NaNiO2 (Pmmn), (100) surface, 5.6 Å film by DFT (PBEsol) → magnetic moment 0.39 Bohr magnetons per atom
CoAuO₂ (112̄0) (R3̄m), 7.2 Å slab by r2SCAN+rVV10 → magnetic moment 0.40 Bohr magnetons per atom
Fe₅V₄Nb (110) (P4/mmm), 5.9 Å slab by DFT (PBEsol) (remark: doubtful) → magnetic moment 0.00 Bohr magnetons per atom
CrTiHfN3 (P3m1), (11-20) surface, 4.6 Å film by HSE03 (remark: not the ground state; doubtful: the cells may be in different spin or electronic states, so their differences needn't come from the stated change) → magnetic moment 0.67 Bohr magnetons per atom
Ag₄TiSc (P4/mmm) by hybrid DFT (HSE06) → magnetic moment 0.16 Bohr magnetons per atom
gadolinium(III) telluride (Gd₂Te₃) (Pnma) by hybrid DFT (HSE06) → magnetic moment 2.80 Bohr magnetons per atom
NiBiO4 (I41md), (110) surface, 4.7 Å film by WC → magnetic moment 0.17 Bohr magnetons per atom
LaPu2B6C3 (R-3m) by PBEsol+SOC (remark: not the ground state) → magnetic moment 0.66 Bohr magnetons per atom
ULiN₂ (001) (I4₁/amd), 16.5 Å slab by PBEsol+SOC (remark: doubtful) → magnetic moment 0.14 Bohr magnetons per atom
CeLi₃As₂ (P3̄m1) by SCAN+rVV10 → magnetic moment 0.17 Bohr magnetons per atom
Ni₅Pt₄Fe₂Mn₂ (Cm) by SOGGA → magnetic moment 1.33 Bohr magnetons per atom
Ni₂Co (001) (Immm), 3.7 Å slab by DFT (PBEsol) → magnetic moment 1.12 Bohr magnetons per atom
CoSc₂Mg (P4/mmm) by DFT (r2SCAN) → magnetic moment 0.25 Bohr magnetons per atom
NpRh2Ge2 (I4/mmm), (100) surface, 4.0 Å film by r2SCAN+SOC → magnetic moment 0.72 Bohr magnetons per atom
Mo₃CrC₂N₂ (112̄0) (P3m1), 7.0 Å slab by DFT (LDA) → magnetic moment 0.00 Bohr magnetons per atom
PbRhCe (101̄0) (P6̄2m), 6.5 Å slab by DFT (PBEsol) → magnetic moment 0.16 Bohr magnetons per atom
Pt₂FeW (P4/mmm) by DFT (PBEsol) → magnetic moment 0.83 Bohr magnetons per atom
MnCaOS (100) (Cmc2₁), 7.5 Å slab by HISS (remark: not the ground state) → magnetic moment 1.25 Bohr magnetons per atom
Sn₃V₂Se₁₀ (C2/m), 2D slab, layer number N = 1 by HSE06+D3(BJ) → magnetic moment 0.13 Bohr magnetons per atom
CoRuY₂ (110) (Fm3̄m), 9.4 Å slab by HSE12s → magnetic moment 0.47 Bohr magnetons per atom
ZnHf₂N, thin film exposing the (112̄0) face, ≈10-Å-thick layer with the outermost Zn substituted by Mn, indices in the ordered crystal's lattice basis by HSE03 → magnetic moment 0.38 Bohr magnetons per atom
Heusler InPd₂Er (110), 4.7 Å slab by BEEF-vdW → magnetic moment 0.62 Bohr magnetons per atom
CoRh₂Ru (112̄0) (R3̄m), 6.6 Å slab by DFT (r2SCAN) → magnetic moment 0.76 Bohr magnetons per atom
NiPd₃PtFe₅ (110) (P4mm), 5.6 Å slab by DFT (r2SCAN) → magnetic moment 1.84 Bohr magnetons per atom
Fe₂NiSe₄ (001) (C2/m), 15.6 Å slab by DFT (r2SCAN) (remark: doubtful) → magnetic moment 0.59 Bohr magnetons per atom
Cu₅Co₂ (R3̄m) by DFT (r2SCAN) → magnetic moment 0.51 Bohr magnetons per atom
NpRu2Si2 (I4/mmm), (100) surface, 4.1 Å film by v2-sregTM → magnetic moment 0.71 Bohr magnetons per atom
Al₂Cr (I4₁/amd) by DFT (PBEsol) → magnetic moment 0.69 Bohr magnetons per atom
ZnPt₅Mn₂, thin film exposing the (100) face, roughly 8 Å in thickness, a {110} face of the cubic parent, outermost manganese substituted with chromium by hybrid DFT (HSE06) → magnetic moment 1.15 Bohr magnetons per atom
honeycomb layered Na₃SbCo₂O₆ (010), 13.6 Å slab by HISS → magnetic moment 0.50 Bohr magnetons per atom
MnFe3PdNi5 (Pmm2) by DFT (r2SCAN) (remark: doubtful: it relaxed to a cell whose proportions differ from the given one's by over 8%) → magnetic moment 1.69 Bohr magnetons per atom
Ga₂AlFe₉ (P3̄m1) by mBEEF → magnetic moment 1.81 Bohr magnetons per atom